crystal	space group	method	result
Pd6Ga2B	Fm-3m	r²SCAN	average net Bader charge per Pd atom -0.27 e; average net Bader charge per Ga atom 0.62 e; average net Bader charge per B atom 0.40 e
BaPdAg2Ga4	R-3m	r²SCAN	electric field gradient Vzz at Ba -2.74 ×10²¹ V/m²; η of the EFG at Ba 0.00; magnitude of e²qQ/h at the Ba site 15.6 MHz; max. NQR freq. (Ba) 7.81 MHz; electric field gradient Vzz at Pd -1.81 ×10²¹ V/m²; η of the EFG at Pd 0.00
Cr3PtB3	Cmcm	r²SCAN	bulk resistivity times mean free path along the axis where the product is largest 80.5 ×10⁻¹⁶ Ω m²
La2Sc3	R-3m	r²SCAN	R at λ = 450 nm 66 %; R at λ = 550 nm 65 %; R at λ = 633 nm 65 %; R at λ = 650 nm 66 %
Mg6IrPt5	Cmmm	r²SCAN	volume-normalized absorption cross section of a small nanosphere in water (400–700 nm) 19 μm²/μm³; volume-normalized absorption cross section of a small nanosphere in water (700–1350 nm) 4.4 μm²/μm³
KPuV2O8	C2/m	r2SCAN+U	⟨V_Bader⟩(K) 21.3 Å3; ⟨V_Bader⟩(Pu) 14.8 Å3; ⟨V_Bader⟩(V) 7.8 Å3; ⟨V_Bader⟩(O) 18.4 Å3
Sr3CoPtO6	C2/c	r2SCAN+U shifted to the HSE06 gap	long-wavelength index of refraction 2.06; electronic contribution to the dielectric constant 4.25; refractive index at 589 nm 2.11; double refraction at long wavelengths 0.090; double refraction for 589 nm light 0.101; Abbe number 29
Ca2Au4InGa3	P-4m2	r²SCAN	bulk resistivity times mean free path along the axis where the product is largest 23.8 ×10⁻¹⁶ Ω m²
La2WO6	P2/c	r²SCAN	ratio of bulk to shear moduli (K/G) 2.31; longitudinal sound velocity vL 5.37 km/s; sound velocity vT (shear mode) 2.82 km/s; average sound speed v_avg 3.15 km/s; Debye temperature (ΘD) 386 K; minimum lattice thermal conductivity κ_min 1.0 W/(m·K)
MoCo2Rh	Cmcm	r²SCAN	magnitude of e²qQ/h at the Co site 21.6 MHz; max. NQR freq. (Co) 4.16 MHz; electric field gradient Vzz at Rh -1.56 ×10²¹ V/m²; η of the EFG at Rh 0.78
MnFeAs	P-62m	r²SCAN	R at λ = 450 nm 43 %; R at λ = 550 nm 49 %; R at λ = 633 nm 50 %; R at λ = 650 nm 50 %
Zr2Bi	I4/mmm	r²SCAN	electric field gradient Vzz at Bi -2.45 ×10²¹ V/m²; η of the EFG at Bi 0.00; magnitude of e²qQ/h at the Bi site 25.0 MHz; max. NQR freq. (Bi) 4.17 MHz
Hf4TiZn3	P4/mmm	r²SCAN	average volume per atom 18.4 Å3/atom
BaCo2(PO4)2	P21/c	r2SCAN+U shifted to the HSE06 gap	n (λ = 589 nm, E at 32° to a) 1.65; index of refraction at 589 nm for light polarized 29° from the c-axis 1.67; refractive index for 589 nm light polarised parallel to the b-axis 1.67
Ti6NiS2	P-62m	r²SCAN	imaginary part of the interband dielectric function at 3 eV 15; imaginary part of the interband dielectric function at 5 eV 6.7
La3Rh2PtSn3	P-62m	r²SCAN	real permittivity ε′ at 633 nm 6.3; imaginary permittivity ε″ at 633 nm 22